Calculated properties

At the DFT (r2SCAN) level, the asymmetric 52.2° Σ75 CSL boundary (3 4̄ 0)/(2 1̄1 10) decorated with oxygen in NiAl (structure type CsCl) (most stable arrangement found, 3.25 solute atoms per nm²) (remark: not checked against measurements; counted from an added atom in the bulk, though it's lower there on a host's site; a lower structure may exist; may depend on the cell's size) shows a segregation energy from an interstitial site in bulk NiAl (negative if bound) (mean per solute atom) of -2.75 eV.